DFT results

1. 5-atom Ag nucleus on a Ru(0001) substrate, lowest flat-lying form: r2SCAN+rVV10 (remark: the program warned about an electronic state) closest Ag···Ag contact within the cluster 2.82 Å, d_min to surface Ru 2.72 Å, net atomic charge summed over the cluster, Bader method -0.04 e, sum of the Hirshfeld spin moments of the cluster atoms 0.0 μB, E_adh, frozen free-cluster reference (positive = bound) 9.26 eV